Simulation summary

formula & method & clearing potential [eV] & mean surface stress [N/m] & distance to a phase boundary [eV] & segregation energy [eV] \\
\hline
B solute in (001)-oriented Si (+3% strain) in contact with As at Δμ = −0.41 eV & DFT (r2SCAN) & -0.896 & 2.00 & 0.42 & -0.256 \\